Calculated properties

[vdW-DF-cx] monoclinic Bi4InSbTe9 [Cm], isolated sheet, 1 layer (remark: doubtful): E_vac − E_VBM = 5.2 eV
[PBEsol] YAP (YAlO3), (100) surface plane, 10.7 Å film: E_vac − E_VBM = 6.3 eV
[rev-vdW-DF2] GeTe, (100) film, about 12 Å thick, with Pb for the outermost Ge: E_vac − E_VBM = 4.1 eV
[LDA] Al2AsSb [R3m], (11-20) surface, 14.6 Å film: E_vac − E_VBM = 5.1 eV
[PBEsol] monoclinic Na2PS3 [C2/m], (110) surface plane, 11.1 Å film: E_vac − E_VBM = 5.0 eV
[PBE] monoclinic In2GaAlSb4 [Cm], (010) surface plane, 4.5 Å film: E_vac − E_VBM = 4.9 eV
[r²SCAN] ilmenite-type ZnGeO3 [R-3], (11-20) surface plane, 7.5 Å film: E_vac − E_VBM = 7.5 eV
[r2SCAN+D4] ε-GaTe [P-6m2], isolated sheet, 1 layer: E_vac − E_VBM = 5.6 eV; vs experiment: GaTe (C2/m): ionisation energy 4.95 eV
[HSE06] chalcopyrite CdSnAs2 [I-42d], (110) surface, 4.3 Å film: E_vac − E_VBM = 5.6 eV
[PBE] PbFCl-type BaFCl, (100) surface plane, 6.6 Å film: E_vac − E_VBM = 6.0 eV
[PBE] WMoS4, isolated sheet: E_vac − E_VBM = 5.8 eV
[LDA] Bi2Sb2Se3Te3, neutral Se vacancy (site 2 of 3) in a sheet, 20-atom cell (remark: doubtful): E_vac − E_VBM = 5.0 eV
[PBE] monoclinic Al2PAs [Cm], (010) surface plane, 6.0 Å film: E_vac − E_VBM = 5.5 eV
[LDA] beta-Ga2O3, (100) surface plane, 17.7 Å film: E_vac − E_VBM = 7.3 eV
[r²SCAN] wurtzite GaSb [P63mc], (10-10) surface plane, 7.5 Å film: E_vac − E_VBM = 4.7 eV; vs experiment: GaSb (F-43m): ionisation energy 4.8 eV (photoemission threshold)
[PBEsol] Ga2AsSb, (11-20) film, about 8 Å thick ({110} on the underlying cubic axes), with N for the outermost As: E_vac − E_VBM = 4.6 eV